Computed values

Q: What does r²SCAN give for AcBLi₂SSe₃ [Cm]?
A: The orientationally averaged electronic relative permittivity εr,∞ is 5.806 and the mean long-wavelength refractive index is 2.410.

Q: What does PBEsol+D3(BJ) give for LuNaO₂ [P6₃/mmc]?
A: The orientationally averaged electronic relative permittivity εr,∞ is 3.728, the mean long-wavelength refractive index is 1.931 and the ne − no is -0.259.

Q: What does r²SCAN+D3(BJ)-ATM give for Al₂GaIn₃N₆ [P3m1] (remark: doubtful)?
A: The orientationally averaged electronic relative permittivity εr,∞ is 6.061 and the mean long-wavelength refractive index is 2.462.

Task: estimate the GGA-PBEsol result for H₂LiNaSe₂ [P1].
Answer: orientationally averaged electronic relative permittivity εr,∞ 3.410 and mean long-wavelength refractive index 1.847

Q: What does r²SCAN give for MgZnCdO3 [P1]?
A: The orientationally averaged electronic relative permittivity εr,∞ is 4.113 and the mean long-wavelength refractive index is 2.028.

Q: What does DFT-LDA give for cubic diamond (carbon) (ε_biax = -3% in the (110) plane)?
A: The orientationally averaged electronic relative permittivity εr,∞ is 5.737 and the mean long-wavelength refractive index is 2.395.
Measurements on unstrained C (diamond, Fd-3m) find an electronic permittivity of 5.7 and a refractive index of 2.42 (at 514.5 nm).

Task: estimate the r²SCAN+D3(BJ)-ATM result for Ag₃K₂NaSb₂ [R3̄m].
Answer: orientationally averaged electronic relative permittivity εr,∞ 8.832 and mean long-wavelength refractive index 2.972

Q: What does GGA-PBEsol give for AlBiO4 [P3121] (remark: doubtful)?
A: The orientationally averaged electronic relative permittivity εr,∞ is 4.276 and the mean long-wavelength refractive index is 2.068.